We ran PBEsol on spinel MgV₂O₄ (No. 227) (+1.6% [001] uniaxial strain) (remark: not the ground state) and found that its calculated bandgap energy is 0.00 eV. When Mg₂LaTaO₆ (No. 148) is calculated with CAM-B3LYP, the elastic stiffness c33 is 291.0 GPa, the elastic stiffness c44 is 76.48 GPa, the ν_VRH is 0.278, the speed of sound (longitudinal, polycrystalline) is 6.816 km s⁻¹, the transverse elastic wave velocity in the polycrystal is 3.777 km s⁻¹ and the θ_D from elastic constants is 534.9 K. We ran PBEsol on NaCuHgSnSSe₃ (No. 1) and found that its transverse elastic wave velocity in the polycrystal is 1.512 km s⁻¹ and its θ_D from elastic constants is 171.3 K. We ran SCAN+rVV10 on Hf₃Se₂ (No. 139) and found that its cell volume per atom is 21.0 A^3/atom. When TiNb₂N (No. 129) is calculated with TM, the DOS within ~0.2 eV of E_F is 0.744 states/eV per atom. We ran WC on CsRb₃Se₂ (No. 115) and found that its formation energy is -1.07 eV per atom. We ran vdW-DF-cx on beta-cobalt aluminide ([110]–[001] shear strain: +1.2%) and found that its DOS within ~0.2 eV of E_F is 0.495 states/eV per atom, its average Fermi velocity is 3.064 10⁵ m/s, its ΔE vs. the undeformed cell is 0.767 meV atom⁻¹ and its τ_shear is 1.805 GPa. We ran HSE06 on Ag₂Na₃H₅ (No. 12) (at the lattice parameters of K₂Na₃H₅) and found that its calculated bandgap energy is 2.24 eV. We ran LDA on Na3As (Pm-3m) (remark: doubtful: the gap is so narrow that the bands may be inverted) and found that its effective mass of electrons is 0.15 m₀. We ran WC on Lu2AgC (R-3m) and found that its DOS within ~0.2 eV of E_F is 0.826 states/eV per atom and its average Fermi velocity is 3.339 10⁵ m/s. When Al₂In₃Ga₃N₈ (No. 156) is calculated with HSE06, the formation energy is -0.46 eV per atom. We ran HSE06+D3 on RbTaSI₄ (No. 5) (at the lattice parameters of RbTaSBr₄) (remark: doubtful: it relaxed to a cell whose proportions differ from the given one's by over 8%) and found that its calculated bandgap energy is 1.85 eV.